Simulation summary

Q: What does r2SCAN meta-GGA give for a Zn atom (bonded to 4 O; 3.40 Å from the defect) at an O vacancy holding one H (charge +1; as H on metal; the missing O was bonded to 2 In and 1 Zn; nearest metals Zn at 2.1 Å, In at 2.1 Å, In at 2.1 Å, Ga at 3.0 Å and Zn at 3.5 Å) in non-crystalline InGaZnO4 formed by cooling at 3 kelvin per picosecond (remark: such values missed their lab check; a learned potential made the glass)?
A: The quadrupole coupling C_Q of ⁶⁷Zn is -26.0 MHz and the field-gradient asymmetry η is 0.77.